{"formula": "amorphous InGaZnO4 of low density (4.75 g/cm³)", "case": "O atom (neighbours Zn at 1.98 Å (which has 4 O), In at 2.10 Å (4 O), Zn at 2.11 Å (4 O), In at 2.17 Å (5 O); 2.49 Å from the defect) at an O vacancy (charge +2; the missing O was bonded to 1 In, 1 Ga and 1 Zn; nearest metals Ga at 2.1 Å, In at 2.5 Å, Zn at 2.5 Å, In at 3.3 Å and Ga at 3.4 Å), 1 eV broadening, energy scale calibrated to ZnO's measured peak", "xc": "r2SCAN with a full core hole", "remark": "not checked against measurements; a learned potential made the glass", "O K-edge absorption intensity at the top of peak 1 of 3 (as a cross section) [Mb]": 1.19, "O K-edge absorption cross section at the 2nd of 3 peaks [Mb]": 0.68, "O K-edge NEXAFS cross section at the 3rd of 3 maxima [Mb]": 0.47}